Sc-Ni-Al compound Sc3Ni2Al7 in R-3m
functional: r²SCAN
absorption cross section per unit volume of a small sphere in water from 400 to 700 nm: 13 μm²/μm³
absorption cross section per unit volume of a small sphere in water from 700 to 1350 nm: 6.2 μm²/μm³

potassium terbium erbium oxide K3Tb2ErO6 in C2/m
functional: r2SCAN shifted to the HSE06 gap
n(0): 1.81
optical dielectric constant: 3.26
refractive index at a wavelength of 589 nm: 1.83
long-wavelength Δn: 0.073
optical anisotropy Δn (589 nm): 0.078
ν_d: 42

Ba-Mg-In compound BaMgIn in Imm2
functional: r²SCAN
ρλ figure of merit along the worst transport axis: 41.1 ×10⁻¹⁶ Ω m²
transport spin polarization P_t: 28 %

K2Sc2HfSe6 in C2/m
functional: r2SCAN+rVV10
electron DOS effective mass: 1.9 m0
conduction-band effective DOS at 300 K: 6.3e+19 cm⁻³
E_CB2 − E_CB1: 0.23 eV
hole effective mass: 0.54 m0
valence band DOS mass: 1.4 m0
VB effective density of states at 300 K: 4.3e+19 cm⁻³